Simulation summary

the gas-phase reaction RuF5 → RuF4 + F / PBE0-D3(BJ) (remark: not checked against measurements) / ΔH$_{rxn}$ at 298 K 248.7 kJ/mol / ΔS at 298 K and 1 bar 142 J/(mol K)
WCl$_5$ + SiH$_3$Cl abstraction channel of the gas-phase WCl$_6$ + SiH$_3$ reaction / CCSD(T)//ωB97X-D3(BJ) (remark: the same calculation in ωB97M-V missed its lab check on transition metals' reaction enthalpies; strong spin-orbit coupling is left out) / heat of reaction ΔH at 298 K -242.3 kJ/mol
protolysis reaction Rh(CH$_2$CHCH$_2$)$_3$(g) + CH$_3$CH(CH$_3$)OH(g) → Rh(CH$_3$CH(CH$_3$)O)(CH$_2$CHCH$_2$)$_2$(g) + CH$_3$CHCH$_2$(g) / ωB97M-V//ωB97X-D3(BJ) (remark: this method missed its lab check on transition metals' reaction enthalpies) / heat of reaction ΔH at 298 K 59.6 kJ/mol / ΔG$_{rxn}$ (100 °C, 1 bar) 56.8 kJ/mol / ΔG$_{rxn}$ (200 °C, 1 bar) 56.9 kJ/mol / ΔG$_{rxn}$ (300 °C, 1 bar) 57.2 kJ/mol / ΔG$_{rxn}$ (400 °C, 1 bar) 57.6 kJ/mol
gas-phase reaction Al(CH3CH2CH2CH2)(CH3)2 → Al(CH3) + CH3CH2CH2CH2CH3 / r2SCAN+rVV10//PBE0-D3(BJ) (remark: not checked against measurements) / ΔH$_{rxn}$ at 298 K 164.4 kJ/mol
vapor-phase SiCl$_2$ insertion into a bond of SiH$_2$Cl$_2$ producing SiH$_2$ClSiCl$_3$ / PW6B95-D3(BJ)//ωB97X-D3(BJ) / heat of reaction ΔH at 298 K -133.5 kJ/mol
the gas-phase insertion MoOF4 + SiF2 → MoO(SiF3)F3 / CCSD(T)//ωB97X-D3(BJ) (remark: the same calculation in ωB97M-V missed its lab check on transition metals' reaction enthalpies) / heat of reaction ΔH at 298 K -181.2 kJ/mol
gas-phase reaction Si(OCH3)3(CH2CH2CH3) + Si(OH)(OSiH3)3 → Si(OCH3)2(CH2CH2CH3)(OSi(OSiH3)3) + CH3OH, second reactant: a molecular model of a lone silanol; surface modeled: silica / ωB97M-V//ωB97X-D3(BJ) (remark: not checked against measurements) / heat of reaction ΔH at 298 K -39.8 kJ/mol / ΔG$_{rxn}$ (100 °C, 1 bar) -17.0 kJ/mol / ΔG$_{rxn}$ (200 °C, 1 bar) -11.4 kJ/mol / ΔG$_{rxn}$ (300 °C, 1 bar) -5.8 kJ/mol / ΔG$_{rxn}$ (400 °C, 1 bar) -0.2 kJ/mol
gas-phase reaction InI3 + H2O → InI2(OH) + HI / PBE0-D3(BJ) (remark: not checked against measurements) / heat of reaction at 298 K (ΔH, negative if exothermic) 118.3 kJ/mol / reaction entropy change at 298 K, 1 bar 16 J/(mol K)